Ni2Si [P-62m] was studied in r²SCAN, where its average QTAIM charge of Ni equals -0.22 e and its average QTAIM charge of Si equals 0.44 e.